DFT results

Hf4NbMoC6 (C2/m) by r2SCAN+SOC (remark: doubtful: the cell and its end members may not have kept one structure) => enthalpy of mixing ΔH_mix from the P-3m1 end members Hf2NbC3 and Hf2MoC3 2.107 meV atom⁻¹